Simulation summary

compound & case & theory & remark & relaxed depth of the Br that stays (below the host's highest atom, negative above it) [Å] & distance from the Br that stays to the nearest H atom (after relaxing) [Å] & number of the slab's bonds left broken (between the atoms that remain, after relaxing) \\
\hline
rearranged form of amorphous Si3N4 with F and NH & one impact of a neutral 25 eV Br atom, incident along the normal, on a line that passes 1.77 Å from H 0.7 Å above the top and 1.30 Å from N at the top, slab at 0 K & r2SCAN molecular dynamics & not checked against measurements; a longer run might end differently; one trajectory, not a mean; a learned potential made the glass & -1.6 & 2.56 & 0.00 \\